{"formula": "rhombohedral SnPb₄STe₄", "sg": "R3̄m, #166", "xc": "PET-OMat-S (machine-learned potential)", "Hill-averaged shear modulus G_H [GPa]": 19.48, "Hill Young's modulus E_H [GPa]": 50.22, "elastic stiffness coefficient c11 [GPa]": 64.46, "elastic stiffness coefficient c12 [GPa]": 23.16, "elastic stiffness coefficient c13 [GPa]": 32.26, "elastic stiffness coefficient c33 [GPa]": 52.77}
{"formula": "hexagonal Ga₃Ir₂Ti₃", "sg": "P6̄2m, #189", "xc": "MACE-MPA-0 (machine-learned potential)", "Hill-averaged shear modulus G_H [GPa]": 54.84, "Hill Young's modulus E_H [GPa]": 144.8, "elastic stiffness coefficient c11 [GPa]": 196.3, "elastic stiffness coefficient c12 [GPa]": 109.2, "elastic stiffness coefficient c13 [GPa]": 93.22, "elastic stiffness coefficient c33 [GPa]": 220.1}